Simulation summary

When Tl2AgRhH6 [P-3m1] is calculated with HSE06, the calculated direct band gap is 2.440 eV.

When rhombohedral InAlO3 [R3m] (uniaxial strain ∥ [11-20]: +1.5%, transverse dimensions constant) is calculated with DD-PBE0, the calculated direct band gap is 4.689 eV.

We ran B3LYP on Sc2InN3 [I4/mmm] (+0.75% biaxial strain in the (001) plane) and found that its calculated direct band gap is 2.084 eV.

We ran HSE06 on rhombohedral Mg2Cd3SeTe4 [R3m] (+1.6% biaxial strain parallel to (10-10)) and found that its calculated direct band gap is 1.354 eV, its strain energy Es is 3.278 meV per atom and its direction-averaged in-plane stress σip (positive for tension) is 0.981 GPa.

We ran HSE06+D3(BJ) on triclinic I8BrCl3 [P1] (-1.5% biaxial strain parallel to (100)) and found that its calculated direct band gap is 2.395 eV, its strain energy Es is 1.011 meV per atom and its direction-averaged in-plane stress σip (positive for tension) is -0.294 GPa.

We ran HSE06 on tetragonal AgAlO2 [I-42d] and found that its calculated direct band gap is 2.642 eV.

We ran PBEsol on orthorhombic LaBiAl2O6 [Imm2] (-3% strain applied along the [100] axis) (remark: doubtful: this method may have relaxed the cell to another structure than the given one) and found that its calculated direct band gap is 3.081 eV.

We ran MS1 on PbHg3ZnS5 [R3m] and found that its calculated direct band gap is 0.334 eV.

When ZrHfSe4 [C2/m] is calculated with r²SCAN-L, the calculated direct band gap is 0.638 eV.

We ran GAM on orthorhombic ZrTiHf2O8 [C222] and found that its calculated direct band gap is 2.877 eV.

When MgCd3Se4 [C2/m] is calculated with HSE06, the calculated direct band gap is 0.892 eV.

When tetragonal BeZn2CdTe4 [P-42m] is calculated with HSEsol, the calculated direct band gap is 2.175 eV.

When orthorhombic SnS [Pnma] is calculated with DD-RSH-CAM (remark: doubtful: the result may owe much to the strain of another method's geometry), the calculated direct band gap is 1.595 eV. In experiments on it, the smallest direct gap is 1.3 eV (orthorhombic).

We ran HSE06 on tetragonal Cs2O8IBr [I-4m2] (+1% biaxial strain parallel to (001)) and found that its calculated direct band gap is 4.643 eV.

When BeMg3SeTeS2 [Cm] (+1.6% uniaxial strain along [010]) is calculated with GLLB-SC, the calculated direct band gap is 4.737 eV.

When tetragonal Rb2SF4Br2 [I4/mmm] (in the Rb2SeF4Br2 lattice) is calculated with LDA, the calculated direct band gap is 1.291 eV.

We ran HSE06 on Cd2Sc3InO8 [R-3m] (-3.6% biaxial strain in the (0001) plane, other dimensions held) and found that its calculated direct band gap is 4.402 eV.

We ran B1WC on cubic Rb2SCl6 [Fm-3m] (uniaxial strain ∥ [111]: +1%, transverse dimensions constant) and found that its calculated direct band gap is 3.274 eV.

We ran DSH on trigonal Ga2AlBP4 [P3m1] and found that its calculated direct band gap is 1.464 eV.

We ran r²SCANh on tetragonal LaLuCu2O2Se2 [P4mm] (+1% biaxial strain parallel to (100)) and found that its calculated direct band gap is 2.064 eV.

We ran PBEsol on SrAlInSnO6 [R3] and found that its calculated direct band gap is 2.195 eV.

We ran HSE06 on half-Heusler ScAuSn (at 2 GPa) and found that its calculated direct band gap is 1.786 eV.

When rhombohedral MgBi2Te4 [R-3m] (+3.6% [0001]/[1-100] shear strain) is calculated with HSE06+D3(BJ), the calculated direct band gap is 0.962 eV, the strain energy Es is 4.404 meV per atom and the shear stress component is 1.322 GPa.

When Ca3NBi [P63/mmc] is calculated with r²SCAN+D4+SOC, the calculated direct band gap is 0.658 eV.